Computed values

single Ru adatom on α-cristobalite SiO2(101) with 4.9 F per nm², unreacted adsorbed state | HSE06+D3(BJ)//r2SCAN+rVV10 (remark: the same calculation in r2SCAN+rVV10 missed its lab check) | adatom adsorption energy vs. free atom, sign chosen so that positive means bound 0.29 eV
isolated Pt adatom on a 1T-SnS2 monolayer, not restricted to non-reactive adsorption | rev-vdW-DF2 (remark: the same calculation in r2SCAN+rVV10 missed its lab check; it reacts with the surface, and a lower structure may well be missing; the program warned about an electronic state) | adatom adsorption energy vs. free atom, sign chosen so that positive means bound 5.06 eV
single Rh adatom on fluorinated α-Al2O3(0001), with 15.3 bridging F per nm², unreacted adsorbed state | r2SCAN+rVV10 (remark: this method missed its lab check) | adatom adsorption energy vs. free atom, sign chosen so that positive means bound 0.19 eV
Ir monomer on monolayer MoS2, unreacted adsorbed state | r2SCAN+rVV10 (remark: this method missed its lab check) | adatom adsorption energy vs. free atom, sign chosen so that positive means bound 3.19 eV
adsorbed Al monomer on TiN(111) precovered with one monolayer of O in the positions of the next N atoms, unreacted adsorbed state | r2SCAN+rVV10 (remark: this method missed its lab check; an idealized termination) | adatom adsorption energy vs. free atom, sign chosen so that positive means bound 3.73 eV
isolated Cu atom on 2×1-reconstructed Si(100) with each dimer atom capped by one Cl, unreacted adsorbed state | HSE06+D3(BJ)//r2SCAN+rVV10 (remark: the same calculation in r2SCAN+rVV10 missed its lab check; an atom lies within the surface) | adatom adsorption energy vs. free atom, sign chosen so that positive means bound 1.80 eV
single Rh adatom on bare wurtzite ZnO(10-10), unreacted adsorbed state | rev-vdW-DF2 (remark: the same calculation in r2SCAN+rVV10 missed its lab check) | adatom adsorption energy vs. free atom, sign chosen so that positive means bound 2.55 eV
In/Al(111) (single adatom), unreacted adsorbed state | RPBE (remark: the same calculation in r2SCAN+rVV10 missed its lab check) | adatom adsorption energy vs. free atom, sign chosen so that positive means bound 1.91 eV
Sn monomer on monolayer WSe2, unreacted adsorbed state | rev-vdW-DF2 (remark: the same calculation in r2SCAN+rVV10 missed its lab check; the program warned about an electronic state) | adatom adsorption energy vs. free atom, sign chosen so that positive means bound 0.98 eV
Pt monomer on monolayer WS2, unreacted adsorbed state | HSE06+D3(BJ)//r2SCAN+rVV10 (remark: the same calculation in r2SCAN+rVV10 missed its lab check) | adatom adsorption energy vs. free atom, sign chosen so that positive means bound 2.72 eV
a single Co adatom on monolayer MoSe2, unreacted with the surface | rev-vdW-DF2 (remark: the same calculation in r2SCAN+rVV10 missed its lab check) | adatom adsorption energy vs. free atom, sign chosen so that positive means bound 2.33 eV
In/W(110) (single adatom), unreacted adsorbed state | RPBE (remark: the same calculation in r2SCAN+rVV10 missed its lab check) | adatom adsorption energy vs. free atom, sign chosen so that positive means bound 2.55 eV